Computed values

Q: What does DFT (PBEsol) give for tetragonal Cs2MoF5 (space group #123) (ε_biax = +1.5% in the (001) plane) (remark: not the ground state; without LO-TO splitting)?
A: The highest-frequency Γ mode without LO–TO splitting is 498 cm⁻¹.

Task: estimate the optB88-vdW result for Li2BaCaAs2 (space group P-3m1) (remark: without LO-TO splitting).
Answer: highest-frequency Γ mode without LO–TO splitting 411 cm⁻¹

Task: estimate the r2SCAN+D3(BJ) result for rhombohedral HfSTe (space group #166) (remark: without LO-TO splitting).
Answer: highest-frequency Γ mode without LO–TO splitting 297 cm⁻¹

Task: estimate the DFT (r2SCAN) result for monoclinic Nb5Ta (space group #12) (remark: without LO-TO splitting).
Answer: highest-frequency Γ mode without LO–TO splitting 191 cm⁻¹